{"compound": "Ag2 Zn3", "space_group": "Immm", "method": "r2SCAN", "spectral reflectance R(λ) at 450 nm [%]": 76, "spectral reflectance R(λ) at 550 nm [%]": 80, "spectral reflectance R(λ) at 633 nm [%]": 83, "spectral reflectance R(λ) at 650 nm [%]": 83}
{"compound": "C12H10MnN2O6", "space_group": "C2/c", "method": "r2SCAN+rVV10", "energy above the ground-state hull [meV atom⁻¹]": 186, "E_coh [eV/atom]": 5.21, "ρ [g/cm³]": 1.96}
{"compound": "Cr1 Ir1 Ni1", "space_group": "Imm2", "method": "r2SCAN", "formation energy per atom [eV/atom]": -0.09}
{"compound": "Pd1 Pt1 Sb2", "space_group": "P-3m1", "method": "r2SCAN", "Sb 5p PDOS per atom integrated over occupied states": 3.2, "barycentre of the filled part of the Sb 5p band referenced to the Fermi energy [eV]": -3.95}
{"compound": "Au4 Ca3 Ga2 In2", "space_group": "P-3m1", "method": "r2SCAN", "wavelength of the dip in reflectivity [nm]": 630, "reflectance at the local minimum of the reflection spectrum [%]": 53}
{"compound": "Cu1 O7 Pb1 Te2", "space_group": "Pbcm", "method": "r2SCAN", "conduction-band effective mass [mₑ]": 1.60}
{"compound": "C22H8F14N2O4", "space_group": "P-1", "method": "r2SCAN+rVV10", "hole effective mass along [100] [mₑ]": 6.0}
{"compound": "Ga1 Mn8 Nb3", "space_group": "P3m1", "method": "r2SCAN", "Ga 4p PDOS per atom integrated over occupied states": 2.7, "barycentre of the filled part of the Ga 4p band referenced to the Fermi energy [eV]": -3.37}
{"compound": "CuInGa", "space_group": "Pmmm", "method": "r2SCAN", "free-carrier plasma frequency [eV]": 6.61, "root-mean-square Fermi velocity [×10⁵ m/s]": 10.5, "electrical resistivity times electron MFP [×10⁻¹⁶ Ω m²]": 12.3, "lowest Drude plasma frequency [eV]": 6.32, "maximum plasma frequency [eV]": 7.10, "figure of merit ρλ along the optimal transport axis [×10⁻¹⁶ Ω m²]": 11.3}
{"compound": "TaNi14Sn", "space_group": "P4/mmm", "method": "r2SCAN", "total magnetic moment per atom [Bohr magnetons per atom]": 0.00}
{"compound": "In2 Li1 Pa1 S6", "space_group": "R3", "method": "r2SCAN", "dNN(In–S) [Å]": 2.56, "dNN(Li–S) [Å]": 2.58, "dNN(Pa–S) [Å]": 2.65}
{"compound": "InRuSbO6", "space_group": "P42nm", "method": "r2SCAN", "conduction-band effective mass [mₑ]": 4.10}
{"compound": "As2 Ir1 Ti6", "space_group": "P-62m", "method": "r2SCAN", "11 component of the elastic stiffness tensor in Voigt notation [GPa]": 250, "12 component of the elastic stiffness tensor in Voigt notation [GPa]": 119, "13 component of the elastic stiffness tensor in Voigt notation [GPa]": 99.3, "33 component of the elastic stiffness tensor in Voigt notation [GPa]": 187, "44 component of the elastic stiffness tensor in Voigt notation [GPa]": 96.5}
{"compound": "Ag2 Ce1 Rb2 Se4", "space_group": "C2/m", "method": "r2SCAN+rVV10", "44 component of the elastic stiffness tensor in Voigt notation [GPa]": 13.2, "55 component of the elastic stiffness tensor in Voigt notation [GPa]": 18.9, "66 component of the elastic stiffness tensor in Voigt notation [GPa]": 20.6, "15 component of the elastic stiffness tensor in Voigt notation [GPa]": 0.1, "25 component of the elastic stiffness tensor in Voigt notation [GPa]": -0.5, "35 component of the elastic stiffness tensor in Voigt notation [GPa]": 0.6}
{"compound": "C7H4O2SZn", "space_group": "C2/c", "method": "r2SCAN+rVV10", "average net Bader charge per Zn atom [e]": 1.18, "average net Bader charge per H atom [e]": 0.06, "average net Bader charge per C atom [e]": 0.21, "average net Bader charge per O atom [e]": -1.25, "average net Bader charge per S atom [e]": -0.36}
{"compound": "Cd1 Cu4 Ho1", "space_group": "F-43m", "method": "r2SCAN", "distance between nearest copper atoms [Å]": 2.50, "dNN(Cu–Cd) [Å]": 2.95, "dNN(Ho–Cu) [Å]": 2.95}